Computed values

Li2AgAl (F-43m, #216)
functional: HSE06
remark: not checked against measurements
Fermi surface area summed over both spins: 34.5 Å⁻²
mean Fermi velocity: 12.1 ×10⁵ m/s
density of states at the Fermi level: 0.281 states/(eV atom)

isolated system of one neutral germanium atom and one neutral palladium atom, lowest electronic state found, relative to the separate atoms
functional: scalar-relativistic r²SCAN
remark: not checked against measurements
interaction energy (0.3 Å apart): 9154.5 eV
interaction energy (0.35 Å apart): 6111.8 eV
interaction energy (0.4 Å apart): 4265.6 eV
interaction energy (0.45 Å apart): 3081.6 eV
interaction energy (0.5 Å apart): 2198.5 eV
interaction energy (0.6 Å apart): 1165.2 eV

gaseous ReMe⁺, sextet, cation of: methylrhenium
functional: r²SCAN-D4//ωB97X-D3(BJ)
electronic energy of the doublet relative to the sextet: 0.37 eV

a-InGaZnO4 (cooled at 270 K/ps) with interstitial H, 168-atom sample no. 1
functional: r2SCAN
remark: a learned potential made the glass; the activation energy is too high, to judge by measurements
long-range migration barrier from the deepest site (charge +1): 1.42 eV

formation of Mo(SiClF2)Cl3 from MoCl4 and SiF2 via gas-phase insertion
functional: ωB97X-D3(BJ)
Mo-Cl distance (reacting bond in the first reactant): 2.22 Å
Mo-Cl Mayer bond order (reacting bond in the first reactant): 1.12
Hirshfeld charge on the Mo in the first reactant: 0.61 e

the reaction MoO(acac)2* → Mo(acac)2* + O* on Mo(321), acac: acetylacetonate
functional: optB88-vdW//rev-vdW-DF2
remark: this method puts whole depositions too far uphill
reaction energy (each species adsorbed separately): -0.25 eV

Cu3Sn (P63/mmc, #194), r2SCAN structure
functional: HSE06
mean Fermi velocity: 12.8 ×10⁵ m/s

h-BN, (H_i–B_N) defect complex, at the measured lattice, charge +1, Cs symmetry, local vibrational mode: the highest of 2, mainly a stretch of B-H
functional: r2SCAN
harmonic wavenumber: 2118 cm-1
harmonic wavenumber (96-site cell, one k-point): 2138 cm-1
harmonic wavenumber (D in place of the defect's H): 1583 cm-1
harmonic wavenumber (¹⁰B in place of ¹¹B at the defect's B): 2126 cm-1

gaseous ZrO, name: zirconium monoxide
functional: ωB97M-V//ωB97X-D3(BJ)
remark: not checked against measurements; a ground state's spin is unsure; spin-contaminated; not a one-electron transition, so may not be a spectrum's first strong band
vertical ionization energy: 6.70 eV

slab of Si(111) whose top-layer atoms are each capped with one Br, etch step (*Si)3SiBr + HF(g) → (*Si)3SiF + HBr(g) (HF replacing Br), 1.15 nm² cell
functional: HSE06-D3(BJ)//r²SCAN+rVV10 with a CCSD(T) cluster correction
remark: r2SCAN+rVV10 missed its lab check on barriers; a higher saddle may lie on the way
activation barrier (from the adsorbed state): 2.04 eV
transition-state energy (relative to the separated reactants): 1.89 eV
reverse barrier (from the adsorbed products): 2.23 eV

gaseous TaEt, name: ethyltantalum
functional: r²SCAN-D4//ωB97X-D3(BJ)
electronic energy of the quintet relative to the triplet: 0.01 eV

fcc Cu(111) / Lu-terminated C15 Al2Lu(111) junction, listed from the bottom up, matched at 13:3 surface cells, strained by up to 1.7%, each crystal's close-packed rows turned from the last one's by 16°
functional: r2SCAN
remark: an idealized interface
interlayer spacing (between the lower Cu and the upper Al2Lu): 1.11 Å
shortest Cu-Al distance (between the lower Cu and the upper Al2Lu): 2.40 Å
shortest Cu-Lu distance (between the lower Cu and the upper Al2Lu): 2.84 Å

wet-etch step in which aqueous HF2⁻ and NH4⁺ together break the Si-O bond of the SiO2 model Si(OH)3-OSi(OH)3, 3 further explicit waters, etchant at 1 mol/L, its parts already together, associative path
functional: ωB97M-V/SMD//B3LYP-D4
remark: this method missed its lab check
electronic energy of the reactant complex relative to the separated reactants: -71.7 kJ/mol
electronic energy of the first transition state relative to the separated reactants (Si-F forms): -38.4 kJ/mol
electronic energy of the first intermediate relative to the separated reactants (adduct): -70.6 kJ/mol
electronic energy of the second transition state relative to the separated reactants (2 H transfers): -44.0 kJ/mol
electronic energy of the second intermediate relative to the separated reactants (adduct): -47.6 kJ/mol
electronic energy of the third transition state relative to the separated reactants (Si-O breaks): -49.7 kJ/mol

CuAl2 (I4/mcm, #140), diffusion of interstitial Ar, at the highest saddle for diffusion in three dimensions, Ar next to 4 Al and 2 Cu, host Al displaced off the lattice sites
functional: r2SCAN
shortest Ar-Al distance: 2.32 Å
shortest Ar-Cu distance: 2.50 Å
distance of Ar from the nearest ideal Al site (a vacated one): 1.36 Å
length of Ar's hop: 2.45 Å

reactant complex (RC) for the ligand-exchange reaction MoO2Cl2 + AlI3 → MoO2ClI + AlClI2 in the gas phase, singlet
functional: ωB97X-D3(BJ)
Al-Cl distance (bond that the reaction forms): 4.27 Å
Al-Cl Mayer bond order (bond that the reaction forms): 0.00

SiH3OCH(CH3)2 adsorbed on Si-terminated C54-TiSi2(111)
functional: optB88-vdW//rev-vdW-DF2
remark: the same calculation in rev-vdW-DF2 missed its lab check
adsorption energy (negative if bound): -0.73 eV
formation energy (against CH4(g), H2O(g), SiH4(g) and H2(g)): 0.64 eV

INT2 for Si–O cleavage by HF in the SiO2 cluster model Si(OH)2F-OSiH3 in aqueous solution, no further explicit waters, etchant at 1 mol/L, associative path; at this point: adduct
functional: B3LYP-D4/C-PCM
Si-O distance (bond to the leaving group): 1.984 Å

isolated P adatom on the bare TiN(100) surface
functional: RPBE
remark: not checked against measurements
adsorption energy from the free atom (negative if bound): -3.058 eV

aqueous [Fe(C2H3N3)(OH)(H2O)4]²⁺, octahedral, sextet, ligand bound by 1 ring N, protonated at ring N; ligand, in any protonation state: 1,2,3-triazole
functional: ωB97M-V/SMD//B3LYP-D4 with no outer waters
intrinsic atomic orbital charge on Fe: 1.89 e
intrinsic atomic orbital charge on the 1,2,3-triazole ligand: 0.19 e
intrinsic atomic orbital charge on the hydroxide ligand: -0.54 e
mean intrinsic atomic orbital charge per water ligand: 0.11 e
intrinsic atomic orbital charge on the most positive H: 0.448 e
spin population on Fe: 4.30

amorphous In-Zn oxide (In:Zn = 1:1), O atom (of those within 4 Å) whose 1s level changes most at an O vacancy (charge +2)
functional: LAK ΔSCF on r²SCAN geometries
remark: not checked against measurements; a learned potential made the glass; some sites aren't minima in HSE06; some sites include a lasting rearrangement of the glass
scatter (1σ) of the core-level O 1s binding-energy shift (over 16 sites): 0.41 eV

thermal ALD of RuAl on Al-terminated RuAl(100) from Ru(Me-amd)2(CO)2, then AlH(CH3)2, doses: 10 Pa for 2 s then 100 Pa for 10 s, with 5 s purges, Me-amd: N,N'-dimethylacetamidinate
functional: a mean-field microkinetic model on RPBE//rev-vdW-DF2 (worse than guessing on published processes)
remark: this model missed its lab check; depends on steps whose barriers are unknown; growth from the precursor alone may be false; the precursor already loosens a ligand as it lands; the model has no sink for the precursor's carbon, so any that stays limits growth; some by-products' volatility is assumed; no growth of RuAl, with solid Al4C3 favoured; that may be false, as this functional puts deposition too far uphill; not yet steady
net Al growth per cycle (200 °C): 0.22 atoms/nm²
net Ru growth per cycle (200 °C): 0.00 atoms/nm²

bare Pt(111), full inhibitor layer of (dimethylamino)trimethylsilane (bound by SiMe3(NMe2) → SiC5H14N* + ½ H2), 1.67 nm² cell, 1.8 molecules per nm²
functional: r²SCAN+rVV10
remark: this method missed its lab check on layers' densities and losses
mean reaction energy per molecule: -1.38 eV
reaction energy of putting back the most weakly held molecule: -1.21 eV

CaF2 (Fm-3m), Zr on Ca's site, in the growth that favours it most, with chemical potentials relative to the elements of 0 eV for Zr and -2.43 eV for Ca
functional: r²SCAN with HSE06 band edges
remark: not checked against measurements
formation energy with Fermi level at valence band top (charge +2): -12.02 eV
formation energy with Fermi level at valence band top (charge +1): -5.92 eV
formation energy with Fermi level at valence band top (charge 0): 1.53 eV
formation energy with Fermi level in mid gap: -2.57 eV

the gas-phase dissociative ionization e⁻ + SnH3(NCO) → SnH2(NCO)⁺ + H + 2 e⁻
functional: ωB97M-V//ωB97X-D3(BJ)
remark: not checked against measurements
thermochemical threshold energy at 0 K: 10.91 eV

single lead adatom on suspended monolayer HfS2 (1T polytype) without defects
functional: r²SCAN+rVV10
remark: this method missed its lab check; may not be converged
energy relative to the free atom (at the transition state for passing through): 3.17 eV
energy relative to bulk Pb (at the transition state for passing through): 6.27 eV

Mo(NH3)(PF3)5 adsorbed on Mo/N-terminated β-Mo2N(001)
functional: rev-vdW-DF2
shortest bond from adsorbate F to surface Mo: 2.44 Å
longest Mo-P bond length within the adsorbate: 2.37 Å
longest F-P bond length within the adsorbate: 1.65 Å
Mo-N bond length within the adsorbate: 2.33 Å

Hf(HN(CH3)2)(N(CH3)2)2CpN adsorbed on Hf/N-terminated HfN(100)
functional: r²SCAN+rVV10//rev-vdW-DF2
remark: the same calculation in rev-vdW-DF2 missed its lab check; the program warned about an electronic state
formation energy (against Hf(s), CH4(g), NH3(g) and H2(g)): 5.85 eV

gas-phase ion-pair formation e⁻ + Co(CO)(NO)(NCMe) → Co(NO)(NCMe)⁻ + CO⁺ + e⁻, NCMe: acetonitrile
functional: ωB97M-V//ωB97X-D3(BJ)
remark: not checked against measurements; spin-contaminated
thermochemical threshold energy at 0 K: 14.41 eV

two H at a single O vacancy site in amorphous In Zn oxide with In and Zn in the atomic ratio 1:3
functional: DD-PBE0
remark: a learned potential made the glass; not checked against measurements; in r2SCAN it would probably ionise first at some sites; a larger cell would probably lower r2SCAN's barrier at most sites
standard deviation over sites of the lowest single-hop barrier (charge 0, from two H on metals to H2): 0.42 eV

vapor-phase conversion of AlH(CH3)2 and NH2 into Al(CH3)2 and NH3 by an abstraction mechanism
functional: PW6B95-D3(BJ)//ωB97X-D3(BJ)
reaction enthalpy at 298 K: -94.1 kJ/mol

gaseous AlMe2(SiMe3), name: dimethyl(trimethylsilyl)aluminium
functional: ωB97M-V//ωB97X-D3(BJ)
remark: not checked against measurements
vertical ionization energy: 8.29 eV
adiabatic ionization energy: 7.50 eV
adiabatic electron affinity: 0.19 eV
anion vertical detachment energy: 0.85 eV

α-cristobalite SiO2(101) with 2.4 OSiMe3 and 2.4 OH per nm², C atom (in C7H6O; bonded to 3 C) of reacted benzaldehyde (turned into C8H9O (with CH3 from the slab, on Si)), coverage 0.61 per nm²
functional: r²SCAN ΔSCF on r²SCAN+rVV10 geometries
remark: its lab check passed, but had no case like this; one of several forms of this termination; other products may be lower
core-level C 1s binding energy (from the vacuum level of the adsorbate-free surface, calibrated to one measured line): 289.25 eV